First-principles data

## In4Ga4Se7Te [No. 156]
HSE06+D3(BJ) results
calculated smallest direct gap: 1.073 eV